DFT results

With r2SCAN+U, we obtain for Ni5Pt3O12 [R3c] a maximum local magnetic moment of 1.59 μB, a volume magnetization μ0M of 0.46 T, an abs(P(EF)) of 100 % and an E(lowest non-FM order) − E(FM) of 8 meV per magnetic atom.
Calculations on Rb2GdScO4 [P2/c, No. 13] with r²SCAN yield a maximum local magnetic moment of 6.85 μB, a volume magnetization μ0M of 0.00 T and an E(lowest non-FM order) − E(FM) of -2 meV per magnetic atom.
With r²SCAN, we obtain for GdHO [P4/nmm] a maximum local magnetic moment of 6.85 μB, a volume magnetization μ0M of 0.00 T and an E(lowest non-FM order) − E(FM) of -6 meV per magnetic atom.
With r²SCAN, we obtain for CrCoPt6 [Fm-3m] (remark: the magnetic order is undecided) a maximum local magnetic moment of 3.14 μB, a volume magnetization μ0M of 0.62 T, an abs(P(EF)) of 14 % and an E(lowest non-FM order) − E(FM) of 1 meV per magnetic atom.
With PBEsol, we obtain for CsBa6Ru3Os2O18 [P-3m1, No. 164] a maximum local magnetic moment of 0.79 μB, a volume magnetization μ0M of 0.01 T and an abs(P(EF)) of 41 %.
Calculations on Tl6HgMoP8O16F16 [C2/m, No. 12] with r2SCAN+rVV10 (remark: the magnetic order is undecided) yield a maximum local magnetic moment of 2.24 μB, a volume magnetization μ0M of 0.06 T and an E(lowest non-FM order) − E(FM) of 0.0 meV per magnetic atom.
With r²SCAN, we obtain for LiZn6Mo16TcO56 [P1, No. 1] (remark: the magnetic order is undecided) a maximum local magnetic moment of 1.47 μB, a volume magnetization μ0M of 0.02 T and an E(lowest non-FM order) − E(FM) of 0.0 meV per magnetic atom.
Calculations on Zr5MnSi3 [P-62m, No. 189] with r²SCAN yield a maximum local magnetic moment of 3.54 μB, a volume magnetization μ0M of 0.00 T, an abs(P(EF)) of 0.00 % and an E(lowest non-FM order) − E(FM) of -40 meV per magnetic atom.
Calculations on Mg24Zn4PdV3O32 [I4/mmm] with r2SCAN+U (remark: the magnetic order is undecided) yield a maximum local magnetic moment of 2.23 μB, a volume magnetization μ0M of 0.06 T, an abs(P(EF)) of 89 % and an E(lowest non-FM order) − E(FM) of -25 meV per magnetic atom.
Calculations on PdSnF6 [R-3, No. 148] with r²SCAN yield a maximum local magnetic moment of 1.46 μB, a volume magnetization μ0M of 0.00 T and an E(lowest non-FM order) − E(FM) of -5 meV per magnetic atom.
With r2SCAN+rVV10, we obtain for Rb4SrGd2ThO8 [C2/m, No. 12] a maximum local magnetic moment of 6.87 μB, a volume magnetization μ0M of 0.00 T and an E(lowest non-FM order) − E(FM) of -2 meV per magnetic atom.
Calculations on Ta10Te5Se13 [Cm] with r2SCAN+rVV10 (remark: the magnetic order is undecided) yield a maximum local magnetic moment of 0.16 μB, a volume magnetization μ0M of 0.00 T, an abs(P(EF)) of 0.00 % and an E(lowest non-FM order) − E(FM) of -1 meV per magnetic atom.